Simulation summary

r²SCAN+rVV10 run on monoclinic Tl₂CdCl₈ (C2/m, #12) finished: E_form = -1.06 eV/atom
r²SCAN+rVV10 run on (100)-oriented tetragonal LiCuGa₂S₄ surface (I4̄, #82) finished: surface formation energy = 0.86 J m-2
r²SCAN+rVV10 with independent particles and HSE06's gap, at long wavelengths run on K2SnP2 (Ibam), gap: HSE06, wavelength: 589, thickness: 500 finished: independent-particle refractive index in the long-wavelength limit = 2.41, static birefringence Δn (IPA) = 0.301
r2SCAN run on (331)-oriented Heusler ScPd₂In surface (Fm3̄m, #225) finished: work function = 3.76 eV